Computed values

Crystal, Space group, Method, Energy of formation [eV/atom]
ordered Mg₀.₂₅Cd₀.₂₅Hg₀.₅S, I4̄2m, HSE06, -0.68
Ag₂Cu₃Al₂, C2/m, PBEsol, -0.14
Ga2Te5, I4/m, HSE06, -0.31
Ni₃PdGe₄, Cc, r²SCAN, -0.28